Simulation summary

Q: What does r²SCAN give for Cu2CdGeTe2S2 in C2?
A: The one-dimensional rms displacement of Cu atoms at 0 K is 0.054 angstrom, the one-dimensional rms displacement of Cd atoms at 0 K is 0.046 angstrom, the one-dimensional rms displacement of Ge atoms at 0 K is 0.042 angstrom, the one-dimensional rms displacement of Te atoms at 0 K is 0.039 angstrom and the one-dimensional rms displacement of S atoms at 0 K is 0.051 angstrom.

Q: What does HSE06 with a spin-orbit shift give for the 2D heterostructure arsenene/BiClTe?
A: The calculated band gap of BiClTe is 1.337 eV and the calculated band gap of arsenene is 2.117 eV.